First-principles data

crystal	symmetry	measured	functional	remark	ΔE<sub>f</sub> [eV/atom]
MgHgPb<sub>2</sub>P<sub>4</sub>	I-4, No. 82	-	MS2	doubtful: it includes the strain energy of another functional's geometry	0.04
NbRuPt<sub>2</sub>	P4/mmm, No. 123	-	GGA-PBEsol	-	-0.56
SnCd2Zn3Te6	P3m1	-	PET-OMat-S (machine-learned potential)	-	-0.38
BaHf3Se8Sr	Cm	-	vdW-DF-cx	doubtful: it includes the strain energy of another functional's geometry	-1.52
ordered ScSi<sub>0.75</sub>Ge<sub>0.25</sub>	Cm, No. 8	-	r²SCAN	-	-0.89
CsVBr6	C2/m	-	vdW-DF-cx	doubtful: it includes the strain energy of another functional's geometry	-1.19
YSc<sub>2</sub>GaN<sub>4</sub>	Pmmm, No. 47	-	GGA-PBEsol	-	-1.45
Sr<sub>4</sub>AsSbBr<sub>2</sub>	P2/m, No. 10	-	HSE	-	-1.69
ScGeTe<sub>3</sub>	P-31m, No. 162	-	PET-OMat-S+D3(BJ) (machine-learned potential)	-	-0.65
CuS	F-43m	CuS (hexagonal, P63/mmc): formation enthalpy -0.275 eV/atom	HSE	-	-0.08
Na<sub>2</sub>InSbI<sub>6</sub>	R3, No. 146	-	PET-OMAD-S (machine-learned potential)	-	-0.85
strontium indium oxide	C2, No. 5	-	r²SCAN	-	-2.09